Computed values

Within RPBE, L10 NiPd is found to have an elastic stiffness constant C12 of 96.86 GPa, an elastic stiffness constant C13 of 136.8 GPa, an elastic stiffness constant C33 of 199.2 GPa, an elastic stiffness constant C44 of 97.07 GPa, a largest local magnetic moment (spin contribution) of 0.849 Bohr magnetons and a VRH Poisson's ratio of 0.321.